Simulation summary

crystal	symmetry	case	functional	remark	formation energy per atom [eV per atom]	experimental value
In3TeSeS2	P-1	P-1 order with 80% unlike pairs	PET-MAD-S 1.6 (machine-learned potential)	-	-0.60	-
V₃NiS₆	R-3	-	r2SCAN	-	-0.97	-
TiRu₂RhAl₂	P4mm	-	r2SCAN	-	-0.92	-
ZrFe2In	P4/mmm	-	LDA	-	-0.11	-
ZrTiSe4	P2/m	-	r²SCAN+rVV10	-	-1.42	-
Ti₃Ir	Immm	-	SevenNet-0 (machine-learned potential)	-	-0.60	-
NbCo₂Pt	Fm-3m	-	HSE06	doubtful: it includes the strain energy of another functional's geometry	-0.46	-
BaRh₃Ni₂	P6/mmm	-	PET-OMat-S (machine-learned potential)	-	0.03	-
Ta₆W₅Ru	Immm	-	MACE-MPA-0 (machine-learned potential)	-	-0.18	-
TiVS₂Se₂	P-6m2	-	r²SCAN+rVV10	doubtful: it includes the strain energy of another functional's geometry	-1.08	-
TiRu₂Al	P4/mmm	-	LAK	doubtful: it includes the strain energy of another functional's geometry	-0.86	-
TlHBr₂	I4/mcm	-	r2SCAN	-	-0.73	-
MgCdHg₂S₄	R3m	-	r2SCAN	-	-0.70	-
TiMoMgC	P6₃mc	-	PET-OMat-S (machine-learned potential)	-	-0.28	-
Pt₂Mg₃	P-3m1	-	r2SCAN	-	-0.75	-
CsNa₂VSe₄	I-42m	-	HSE06	-	-1.08	-
Pb₃SiO	Pm-3m	-	HSE06	doubtful: it includes the strain energy of another functional's geometry	0.05	-
η-TiNi₃	P6₃/mmc	-	BEEF-vdW	-	-0.47	formation enthalpy = -140.16 kJ/mol (298 K)
TaCu₃Al₂	P6₃/mmc	-	PBEsol	-	-0.16	-
HfCo₂P₂	I4/mmm	-	MACE-MPA-0 (machine-learned potential)	-	-0.85	-
MnCoPt₂Ni₂	P2	-	PBEsol	-	-0.07	-
MnB2	R-3m	-	r2SCAN	-	-0.17	MnB2 (hexagonal, P6/mmm): formation enthalpy = -94.1 kJ/mol, or -0.325 eV/atom (298.15 K)
NbPtIn	P-62m	-	AM05	doubtful: it includes the strain energy of another functional's geometry	-0.30	-
Cs₄TaNb₃N₈	P-4	-	r2SCAN	-	-1.09	-